- HfZr2Ti3N6 (C2/m): optB88-vdW electronic density of states near the Fermi level (within about 0.4 eV) 0.379 states/eV per atom
- Al7Cu (C2/m, No. 12): optB88-vdW electronic density of states near the Fermi level (within about 0.4 eV) 0.358 states/eV per atom
- In2NAs (R3m, No. 160), (0001) biaxial strain ε∥ = -2%, ordered-cell indexing: DFT (r2SCAN) electronic density of states near the Fermi level (within about 0.4 eV) 0.154 states/eV per atom
- Ti3ZrSi8 (Cm, No. 8), neutral antisite Zr on the Ti sublattice (Zr_Ti) (site 1 of 2), 24-atom simulation cell: DFT (r2SCAN) electronic density of states near the Fermi level (within about 0.4 eV) 0.243 states/eV per atom
- Sn2CdAg5 (Pmm2, No. 25): DFT (PBEsol) electronic density of states near the Fermi level (within about 0.4 eV) 0.269 states/eV per atom
- GaAgOS (Pmm2, No. 25): PBE+D3(BJ) (remark: doubtful) electronic density of states near the Fermi level (within about 0.4 eV) 0.102 states/eV per atom
- MoMg2N2Cl (P-6m2, No. 187), Bi dopant on a Mo site (Bi_Mo), site fraction 1/4: SCAN electronic density of states near the Fermi level (within about 0.4 eV) 0.203 states/eV per atom
- Al3MgB8 (P6/mmm, No. 191), C dopant on a B site (C_B) (site 2 of 2), with 12.5% carbon: DFT-LDA electronic density of states near the Fermi level (within about 0.4 eV) 0.145 states/eV per atom
- W2Nb2S3Se5 (P3m1, No. 156): rev-vdW-DF2 (remark: doubtful) electronic density of states near the Fermi level (within about 0.4 eV) 0.373 states/eV per atom
- HfTa3O8 (C2/m): DFT (PBE) electronic density of states near the Fermi level (within about 0.4 eV) 0.442 states/eV per atom
- Li4Fe4S4Te3Se (P3m1): DFT (PBE) electronic density of states near the Fermi level (within about 0.4 eV) 0.792 states/eV per atom, mixing energy relative to LiFeSSe and LiFeSTe in the P3m1 structure -7.543 meV/atom
- Ru2Co3AgAl6 (P-3m1), Cd substituting for Al (next to 3 Ag, 6 Al, 4 Co and 1 Ru), 5.56% Cd: DFT (PBE) electronic density of states near the Fermi level (within about 0.4 eV) 0.504 states/eV per atom, DOS spin polarization near EF -4.30 %, total spin moment per cell 3.479 μB, highest spin moment of any atom 0.573 μB